According to RPA@r2SCAN, NiZnAs [F-43m] (remark: doubtful: it includes the strain energy of another functional's geometry) has a formation enthalpy of -0.25 eV atom⁻¹.